Within rev-vdW-DF2, cyclo-CH(SiI)CHCHCHCH adsorbed on the Co/Si-terminated CoSi2(110) surface is found to have a shortest bond from adsorbate Si to surface Co of 2.22 Å, a shortest bond from adsorbate Si to surface Si of 2.36 Å, a shortest bond from adsorbate C to surface Si of 1.98 Å, a shortest bond from adsorbate C to surface Co of 2.10 Å, a I-Si bond length within the adsorbate of 2.49 Å and a Si-C bond length within the adsorbate of 1.90 Å.